DFT results

With B3LYP-D4/C-PCM, we obtain for the fifth transition state in the aqueous cleavage of the Si-N bond of Si(NH2)F2-NHSiH3 (a cluster model of silicon nitride) by H2PO4⁻ (3 further explicit waters, etchant at 1 mol/L, associative path; at this point: Si-N breaks) a Si-N distance (bond to the leaving group) of 3.152 Å and a magnitude of the imaginary frequency of 47 cm-1.
With B3LYP-D4/C-PCM, we obtain for intermediate 2 of the SiF3-NHSiH3 + HF reaction (Si–N cleavage, aqueous, silicon nitride cluster model) (4 further explicit waters, etchant at 1 mol/L, associative path; at this point: adduct) a Si-N distance (bond to the leaving group) of 1.926 Å.
Calculations on the third intermediate in the aqueous cleavage of the Si-N bond of SiF3-N(CH3)2 (a cluster model of SiCN) by HF2⁻ (3 further explicit waters, etchant at 1 mol/L, associative path; at this point: adduct) with B3LYP-D4/C-PCM yield a Si-N distance (bond to the leaving group) of 1.999 Å.
With B3LYP-D4/C-PCM, we obtain for the intermediate in the aqueous cleavage of the Si-N bond of Si(NHSiH3)2(NH2)-NH2 (a cluster model of silicon nitride) by HF with H3PO4 (3 further explicit waters, etchant at 1 mol/L, its parts already together, associative path; at this point: adduct) a Si-N distance (bond to the leaving group) of 1.866 Å, a Si-F distance (new bond) of 1.714 Å and an angle between the new bond and the bond to the leaving group of 87 degrees.
With B3LYP-D4/C-PCM, we obtain for the first saddle point for H3O⁺ acid hydrolysis of the Si-N bond of Si(NH2)3-NH2, a cluster model of silicon nitride, in water (1 further explicit water, etchant at 1 mol/L, associative path; at this point: Si-O forms) a Si-N distance (bond to the leaving group) of 1.911 Å, a magnitude of the imaginary frequency of 132 cm-1, a Si-O distance (forming bond) of 2.373 Å and an angle between the forming bond and the bond to the leaving group of 173 degrees.
Calculations on the transition state of the gas-phase ligand exchange Ta(N(CH3)2)5 + SiH2Cl2 → Ta(N(CH3)2)4Cl + SiH2ClN(CH3)2 (singlet path, step 2 of 2) with ωB97X-D3(BJ) yield a Si-N distance (bond that the reaction forms) of 1.89 Å and a Si-N Mayer bond order (bond that the reaction forms) of 0.75.
With B3LYP-D4/C-PCM, we obtain for the fifth intermediate in the aqueous cleavage of the Si-N bond of Si(NH2)2(OH)-N(SiH3)2 (a cluster model of silicon nitride) by H2F3⁻ (3 further explicit waters, etchant at 1 mol/L, associative path; at this point: adduct) a Si-N distance (bond to the leaving group) of 2.106 Å.
Calculations on the gas-phase reaction Ru(cyclo[CHCHCHCHN])(EtCp) + Si(OH)3(Si(OH)3) → Ru(Si(OH)3)(EtCp) + Si(OH)3(cyclo[NCHCHCHCH]) (second reactant: a molecular model of an oxygen vacancy, which is an Si-Si bond; surface modeled: silica) with ωB97X-D3(BJ) yield a Si-N distance (new bond in the second product) of 1.74 Å, a Si-N Mayer bond order (new bond in the second product) of 1.01 and a Hirshfeld charge on the Si in the second product of 0.57 e.
With B3LYP-D4/C-PCM, we obtain for the intermediate in the aqueous cleavage of the Si-N bond of Si(NH2)3-NH2 (a cluster model of silicon nitride) by water (1 further explicit water, in pure water, associative path; at this point: adduct) a Si-N distance (bond to the leaving group) of 2.114 Å, a Si-O distance (new bond) of 1.740 Å and an angle between the new bond and the bond to the leaving group of 179 degrees.
Calculations on the second transition state in the aqueous cleavage of the Si-N bond of Si(OSi(OH)3)(OH)2-NHSiH3 (a cluster model of nitride with silica on it) by HO2⁻ (keeping its O-O bond) (3 further explicit waters, etchant at 1 mol/L, associative path; at this point: H transfer) with B3LYP-D4/C-PCM yield a Si-N distance (bond to the leaving group) of 1.891 Å and a magnitude of the imaginary frequency of 935 cm-1.
Calculations on the third transition state in the aqueous cleavage of the Si-N bond of Si(NH2)3-NH2 (a cluster model of silicon nitride) by H3PO4 (4 further explicit waters, etchant at 1 mol/L, associative path; at this point: H transfer) with B3LYP-D4/C-PCM yield a Si-N distance (bond to the leaving group) of 1.798 Å and a magnitude of the imaginary frequency of 954 cm-1.